Calculated properties

## B11 TiAu [P4/nmm]
optB88-vdW results
electronic DOS in a window of about ±0.2 eV centered on the Fermi energy: 0.531 states/eV per atom
mean Fermi velocity ⟨v<sub>F</sub>⟩: 4.116 10⁵ m/s

## NiPt<sub>2</sub>Zn [P4/mmm]
PBEsol results
electronic DOS in a window of about ±0.2 eV centered on the Fermi energy: 1.018 states/eV per atom
mean Fermi velocity ⟨v<sub>F</sub>⟩: 3.373 10⁵ m/s
near-E<sub>F</sub> spin polarization: 0.50 %
shear modulus (VRH average): 78.24 GPa
E<sub>VRH</sub>: 210.2 GPa
C<sub>11</sub>: 310.8 GPa

## Zr<sub>2</sub>N<sub>2</sub>Se [P6<sub>3</sub>/mmc], at 4 gigapascals
HSE06 results
calculated lowest direct bandgap: 2.505 eV

## MnTiNbAu [P4mm]
r2SCAN results
lowest optical phonon frequency at Γ (imaginary shown as negative): 113.7 cm^-1

## HfSnPtSe<sub>6</sub> [R3]
rVV10 results
calculated E<sub>g</sub>: 0.27 eV

## HfTi3Si2C6 [P3m1], -1.5% biaxial strain in the (0001) plane
r2SCAN results
lattice parameter a: 3.237 Å
cell length c: 16.36 Å
density: 5.038 g/cm3
mean NN distance: 1.964 Å
shortest Hf–neighbor distance in the first coordination shell: 2.078 Å
longest Hf bond length in the first coordination shell: 2.206 Å

## FePtF<sub>6</sub> [R-3]
PET-OMat-S (machine-learned potential) results
mean atomic volume: 13.6 Å3/atom

## AlCu [P6/mmm], under uniaxial strain of +1.2% in the [1-100] direction
SevenNet-0 (machine-learned potential) results
energy relative to the unstrained structure: 0.665 meV/atom
applied uniaxial stress (σ > 0 for tension): 1.143 GPa

## delta-Ni<sub>2</sub>Al<sub>3</sub> [P-3m1]
HSE06 results
electronic DOS in a window of about ±0.2 eV centered on the Fermi energy: 0.212 states/eV per atom

## Mg<sub>4</sub>S<sub>3</sub>Te [Cm]
PBEsol results
electron effective mass m*: 0.25 mₑ

## AlP (aluminum monophosphide) [P4<sub>2</sub>/mnm], -1.5% biaxial strain parallel to (100)
SG4 results
remark: without LO-TO splitting
highest-frequency Γ mode without LO–TO splitting: 470 cm^-1

## CsRbK<sub>2</sub>Zn<sub>2</sub>O<sub>4</sub> [Amm2]
LDA results
electron effective mass m*: 0.61 mₑ